| compound | space group | case | theory | remark | result | observed |
|---|---|---|---|---|---|---|
| In8P5As3 | Pm | +2.4% uniaxial strain along [100], other dimensions held | PBE | - | energy relative to the unstrained cell 4.656 meV/atom; uniaxial stress, positive in tension 2.384 GPa | - |
| Nb4FeSi | P4/mcc | - | r2SCAN | doubtful: it includes the strain energy of another functional's geometry | formation energy -0.23 eV per atom | - |
| ScAl2GaO6 | R3 | +2.25% shear strain between [1-100] and [0001] | PBEsol | - | electron effective mass 0.44 electron masses | - |
| zinc blende lithium bromide | - | - | PBE+D3(BJ) | - | calculated band gap 5.16 eV | LiBr (Fm-3m): band gap 7.9 eV |
| ScYB₂N₄ | Cm | - | LDA | - | volume 11.5 Å³ per atom | - |
| strontium zirconium manganese oxide Sr₂ZrMnO₆ | P4/mmm | - | PBEsol | not the ground state | magnetic moment 0.31 μB per atom | - |
| ZrTiMn | Imma | - | PBEsol | - | density of states within about 0.2 eV of the Fermi level 0.941 states/eV per atom | - |
| In₂Ag₂PF | P4mm | at 10 GPa | LDA | - | lattice constant a 3.936 Å; lattice constant c 6.349 Å; density 8.363 g/cm³; mean distance to the nearest neighbour 2.415 Å; mean distance from the In site to its 12 nearest neighbours 2.823 Å | - |
| L12 Cu₃Au | - | - | PBE | without LO-TO splitting | highest zone-center phonon 203 cm⁻¹ | - |
| Ge₂Sc₄Se₃Te₅ | R3m | - | rev-vdW-DF2 | - | volume 28.1 Å³ per atom | - |
| Li-Cu compound LiCu₃ | I4/mmm | -1.5% biaxial strain in the (110) plane, other dimensions held | PBE | - | calculated band gap 0.00 eV | - |
| Ba4BiSb | I4mm | -3% biaxial strain in the (001) plane, other dimensions held | PET-OMat-S (machine-learned potential) | - | energy relative to the unstrained cell 12.37 meV/atom; mean in-plane stress, positive in tension -1.560 GPa | - |